Computed values

Within HSE06 + SOC, negative charge carriers (e⁻) in CsCl-type CsBr (space group Pm-3m) is found to have an absolute Seebeck coefficient S(T = 900 K) at doping level N = 1e+18 cm⁻³ of -529 uV/K, an absolute Seebeck coefficient S(T = 900 K) at doping level N = 1e+19 cm⁻³ of -337 uV/K and an absolute Seebeck coefficient S(T = 900 K) at doping level N = 1e+20 cm⁻³ of -184 uV/K.
Within r2SCAN + SOC, holes in Bi₂Ge₃Se₆ (space group R3m) (remark: The undoped crystal's own electrons and holes change the coefficient by 10 μV/K or more up to 10²⁰ per cm³ at 300 K, up to 10²¹ at 600 K and up to 10²¹ at 900 K, and the second set's often at heavier doping and lower temperature too. Those values, of which some even have their sign reversed, hang on the overlap, and on giving electrons and holes the same relaxation time. r2SCAN can close a real gap. HSE06 gives these bands no gap) is found to have an absolute Seebeck coefficient S(T = 900 K) at doping level N = 1e+20 cm⁻³ of -9 uV/K.
Within r2SCAN + SOC, holes in Bi2Se2S (space group R3m) (remark: The undoped crystal's own electrons and holes change the coefficient by 10 μV/K or more up to 10¹⁸ per cm³ at 300 K, up to 10¹⁹ at 600 K and up to 10²⁰ at 900 K, and the second set's often at heavier doping and lower temperature too. Those values, of which some even have their sign reversed, hang on the gap, and on giving electrons and holes the same relaxation time. r2SCAN usually makes a gap too narrow. HSE06 gives these bands a gap of 0.38 eV) is found to have an absolute Seebeck coefficient S(T = 900 K) at doping level N = 1e+19 cm⁻³ of 40 uV/K.
Negative charge carriers (e⁻) in YPtGe₂ (space group Immm) was studied in r2SCAN + SOC (remark: The undoped crystal's own electrons and holes change the coefficient by 10 μV/K or more up to 10²¹ per cm³ at 300 K, up to 10²¹ at 600 K and up to 10²¹ at 900 K, and the second set's often at heavier doping and lower temperature too. Those values, of which some even have their sign reversed, hang on the overlap, and on giving electrons and holes the same relaxation time. HSE06 gives these bands no gap), where its absolute Seebeck coefficient S(T = 900 K) at doping level N = 1e+20 cm⁻³ equals 7 uV/K.
Within HSE06 + SOC, holes in X2-Lu2SiO5 (space group C2/c) is found to have an absolute Seebeck coefficient S(T = 900 K) at doping level N = 1e+18 cm⁻³ of 775 uV/K.
Electrons in FeRuTe4 (space group P2/m) was studied in HSE06 + SOC, where its absolute Seebeck coefficient S(T = 900 K) at doping level N = 1e+18 cm⁻³ equals -456 uV/K, its absolute Seebeck coefficient S(T = 900 K) at doping level N = 1e+19 cm⁻³ equals -562 uV/K, its absolute Seebeck coefficient S(T = 900 K) at doping level N = 1e+20 cm⁻³ equals -371 uV/K and its absolute Seebeck coefficient S(T = 900 K) at doping level N = 1e+21 cm⁻³ equals -188 uV/K.
Within HSE06 + SOC, negative charge carriers (e⁻) in La₂BiO₅ (space group P2₁/c) is found to have an absolute Seebeck coefficient S(T = 900 K) at doping level N = 1e+18 cm⁻³ of -7 uV/K.
Holes in ordered Mg₀.₈Cd₀.₂Se (space group P3m1) was studied in HSE06 + SOC, where its absolute Seebeck coefficient S(T = 900 K) at doping level N = 1e+18 cm⁻³ equals 570 uV/K, its absolute Seebeck coefficient S(T = 900 K) at doping level N = 1e+19 cm⁻³ equals 374 uV/K, its absolute Seebeck coefficient S(T = 900 K) at doping level N = 1e+20 cm⁻³ equals 202 uV/K and its absolute Seebeck coefficient S(T = 900 K) at doping level N = 1e+21 cm⁻³ equals 77 uV/K.
Negative charge carriers (e⁻) in Zr₂CuGe₄ (space group Cmcm) was studied in r2SCAN + SOC (remark: The undoped crystal's own electrons and holes change the coefficient by 10 μV/K or more up to 10²⁰ per cm³ at 300 K, up to 10²¹ at 600 K and up to 10²¹ at 900 K, and the second set's often at heavier doping and lower temperature too. Those values, of which some even have their sign reversed, hang on the overlap, and on giving electrons and holes the same relaxation time), where its absolute Seebeck coefficient S(T = 900 K) at doping level N = 1e+18 cm⁻³ equals 12 uV/K, its absolute Seebeck coefficient S(T = 900 K) at doping level N = 1e+19 cm⁻³ equals 12 uV/K, its absolute Seebeck coefficient S(T = 900 K) at doping level N = 1e+20 cm⁻³ equals 13 uV/K and its absolute Seebeck coefficient S(T = 900 K) at doping level N = 1e+21 cm⁻³ equals 16 uV/K.
Within r2SCAN + SOC, holes in C₃H₃KO₃ (space group P2₁/c) (remark: The holes are so heavy that they may hop rather than move in bands, which the calculation assumes) is found to have an absolute Seebeck coefficient S(T = 900 K) at doping level N = 1e+18 cm⁻³ of 822 uV/K, an absolute Seebeck coefficient S(T = 900 K) at doping level N = 1e+19 cm⁻³ of 623 uV/K, an absolute Seebeck coefficient S(T = 900 K) at doping level N = 1e+20 cm⁻³ of 424 uV/K and an absolute Seebeck coefficient S(T = 900 K) at doping level N = 1e+21 cm⁻³ of 223 uV/K.
Holes in BiSb3Te6 (space group R-3m) was studied in r2SCAN + SOC (remark: The undoped crystal's own electrons and holes change the coefficient by 10 μV/K or more up to 10¹⁸ per cm³ at 300 K, up to 10¹⁹ at 600 K and up to 10²⁰ at 900 K, and the second set's often at heavier doping and lower temperature too. Those values hang on the gap, and on giving electrons and holes the same relaxation time. r2SCAN usually makes a gap too narrow. HSE06 gives these bands a gap of 0.14 eV), where its absolute Seebeck coefficient S(T = 900 K) at doping level N = 1e+18 cm⁻³ equals 49 uV/K.
Within HSE06 + SOC, holes in AgCuCdSnSe₄ (space group I-4) is found to have an absolute Seebeck coefficient S(T = 900 K) at doping level N = 1e+18 cm⁻³ of -15 uV/K, an absolute Seebeck coefficient S(T = 900 K) at doping level N = 1e+19 cm⁻³ of 456 uV/K, an absolute Seebeck coefficient S(T = 900 K) at doping level N = 1e+20 cm⁻³ of 295 uV/K and an absolute Seebeck coefficient S(T = 900 K) at doping level N = 1e+21 cm⁻³ of 138 uV/K.